First-principles data

Formula & Space group & Method & Remark & Result \\
\hline
TbGa3 & P63/mmc & r2SCAN meta-GGA & - & ΔEf -0.60 eV/atom \\
cubic intermetallic Mo16Co16Ga15 & I-43m, no. 217 & r2SCAN meta-GGA & - & D_calc 8.48 g cm⁻³; energy above the convex hull of competing phases 172 meV atom⁻¹; cohesive energy Ec 4.42 eV/atom; DOS at EF 0.26 per eV per atom \\
ternary skutterudite Ge3Ir2S3 & - & a search for surface states (r2SCAN) & may differ on a face or cut of like energy & calculated part of the energy gap Eg taken up by surface states 0.62 eV; calculated band gap narrowing due to occupied surface states 0.00 eV; calculated energy depth to which empty surface states extend into the bandgap 0.62 eV \\
Te2SO7 & Pmn21 & r2SCAN+rVV10 & - & ΔEf -1.27 eV/atom \\
monoclinic PbCdTeO6 & C2, no. 5 & r2SCAN meta-GGA & - & net magnetic moment μ 0.00 μB per atom \\
Cs7BaSiAs7S16 & P1 & r2SCAN+rVV10 & - & calculated bandgap energy 1.57 eV \\
orthorhombic vanadium osmium boride V2OsB2 (001) surface & Pmmn, no. 59 & RPBE & - & RPBE molecular adsorption energy of N2 -0.86 eV \\
hexagonal MgSc2Se4 (magnesium scandium selenide) & P6_122, no. 178 & r2SCAN meta-GGA & - & shear elastic modulus 33 GPa; Young's modulus E 85 GPa \\